Simulation summary

With B2GP-PLYP-D3(BJ)//ωB97X-D3(BJ), we obtain for the gas-phase ion-pair formation e⁻ + GeMe(vinyl) → GeMe⁺ + C2H3⁻ + e⁻ (remark: not checked against measurements) a thermodynamic energy threshold E_thr at 0 K of 9.58 eV. With PBE0-D3(BJ)//ωB97X-D3(BJ), we obtain for the gas-phase ion-pair formation e⁻ + disilazane → SiH3NHSiH2⁺ + H⁻ + e⁻ (remark: not checked against measurements) a thermodynamic energy threshold E_thr at 0 K of 9.79 eV. With PBE0-D3(BJ)//ωB97X-D3(BJ), we obtain for the gas-phase dissociative ionization e⁻ + PCl2(NHtBu) → PCl(NHtBu)⁺ + Cl + 2 e⁻ (remark: not checked against measurements) a thermodynamic energy threshold E_thr at 0 K of 10.07 eV. With B2GP-PLYP-D3(BJ)//ωB97X-D3(BJ), we obtain for the gas-phase dissociative electron attachment e⁻ + Te2 → Te⁻ + Te (parent molecule: ditellurium) (remark: not checked against measurements) a thermodynamic energy threshold E_thr at 0 K of 0.60 eV. With r2SCAN-D4//ωB97X-D3(BJ), we obtain for the gas-phase dissociative electron attachment e⁻ + Cu(acac)(OH2) → Cu(OH2)⁻ (as loosely held pieces) + acac (acac: acetylacetonato) (remark: not checked against measurements) a thermodynamic energy threshold E_thr at 0 K of 2.56 eV. With ωB97M-V//ωB97X-D3(BJ), we obtain for the gas-phase dissociative ionization e⁻ + PhEt → C8H9 (SMILES C[CH]c1ccccc1) + H⁺ + 2 e⁻ (parent molecule: ethylbenzene) a thermodynamic energy threshold E_thr at 0 K of 17.16 eV. With B2GP-PLYP-D3(BJ)//ωB97X-D3(BJ), we obtain for the gas-phase dissociative electron attachment e⁻ + PH2(OMe) → PH2⁻ + OCH3 (remark: not checked against measurements) a thermodynamic energy threshold E_thr at 0 K of 2.22 eV. With B2GP-PLYP-D3(BJ)//ωB97X-D3(BJ), we obtain for the gas-phase dissociative electron attachment e⁻ + Si(O)MeCl → SiOCl⁻ + CH3 (remark: not checked against measurements) a thermodynamic energy threshold E_thr at 0 K of 0.50 eV.